Computed values

Cu2Cr3TaS8 (Pmna); r2SCAN; largest local spin moment inside an integration sphere 2.74 Bohr magnetons; energy of the most stable non-altermagnetic spin configuration with respect to the most stable altermagnetic one -11 meV per magnetic atom